Crystal & Space group & System & Theory & E$_{vac}$ − E$_{F}$ [eV] \\
\hline
HfRhCu$_{2}$(114) surface & #139 & - & DFT (r2SCAN) & 4.30 \\
ScNb2Al4 & I4/mmm & (321) surface & DFT (PBEsol) & 4.10 \\
HfTa$_{2}$C$_{3}$(103) surface & #71 & - & r²SCAN+rVV10 & 3.42 \\
CaPd$_{2}$Au$_{3}$(21$\bar{3}$1) surface & #191 & - & DFT (r2SCAN) & 4.47 \\